Compound  Symmetry  System  Functional  Remark  Result
BaScAuSe3  P21/m  (010) surface, 4.1 Å film  PET-MAD-S 1.6 (machine-learned potential)  -  E_surf 0.5 J/m^2
Mo₄W₄Nb₃Ta₃  Cmmm  -  optPBE-vdW  -  theoretical band-gap energy 0.0 eV
NiPd₃  -  (0001)-oriented film, about 9 Å thick, with Pt for the outermost Pd  PBEsol  -  vacuum work function 5.7 eV
Sb3Se4  R-3m  -  optB86b-vdW  doubtful: it includes the strain energy of another functional's geometry  heat of formation -0.2 eV/atom
Rh₃Ir(100) surface  I4/mmm  7.6 Å film  MS-B86bl  -  N(E) within ~0.2 eV of E_F 1.800 states/eV per atom
NbTi₂Ge₆  -  (001)-oriented film, about 14 Å thick ({0001} on the underlying hexagonal axes), with Hf for the outermost Ti  HISS  -  N(E) within ~0.2 eV of E_F 0.367 states/eV per atom
Bi₃Sc₅S  P6₃/mcm  -  rMS-RPBEl  -  heat of formation -1.0 eV/atom
Ni₃Si  Pm3̄m  point defect Ti(Ni), 1 in 24  r2SCAN  -  substitution energy E_sub 0.1 eV
Ca₂SrN₂(112̄0) surface  P3̄m1  7.9 Å film  PBEsol  -  electron affinity χ 2.1 eV
CuGeAsS  R3m  point defect Si(Ge), 1 in 13  PBEsol  -  N(E) within ~0.4 eV of E_F 0.118 states/eV per atom
RuAl2  I4/mmm  Pt substituting for Al, 1 in 18  r2SCAN  -  unit cell dimension a 3.078 angstrom; c 8.769 angstrom; mean distance between the dopant and its 14 nearest neighbours 2.831 angstrom; per-atom volume change ΔV/V_0 1.035 %
MgYSc4Se8  R3m  neutral Se vacancy (next to 4 Sc), 28-atom cell, from the pure elements  HSE06  doubtful: it includes the strain energy of another functional's geometry  ΔE_f 4.8 eV
Rh₅HfY₄(110) surface  P4/mmm  4.7 Å film  r2SCAN  -  avg. NN distance r_NN 2.712 angstrom; distance between the top and bottom atomic planes of the slab 2.568 angstrom; shortest interatomic contact 2.544 angstrom
Bi₂Cu₂CaO₄Se₂  I4/mmm  neutral point defect V(Bi), 33-atom cell, from the pure elements  r2SCAN+D3(BJ)  -  ΔE_f 8.2 eV
ZnHf₂C  P6₃/mmc  point defect Si(C), 1 in 8  HSE06  -  N(E) within ~0.4 eV of E_F 0.430 states/eV per atom
Ti₂ZrHfAs₂(100) surface  I4mm  3.7 Å film  r2SCAN  -  theoretical band-gap energy 0.0 eV